transition-state theory on optB88-vdW//r2SCAN+rVV10 gives trichloro(cyclopentadienyl)hafnium adsorbed on methylated a-SiO2 slab modeling SiOCH, bearing 2.8 Si-CH3 groups and 1.4 OH groups per nm² (1.45 nm² cell, gas at 10 Pa) (remark: not checked against measurements; one patch of a glass that a learned potential made; the slab may have a lower form) a log10 of the equilibrium fractional coverage by the intact molecule, ignoring reactions (250 °C) of -7.2.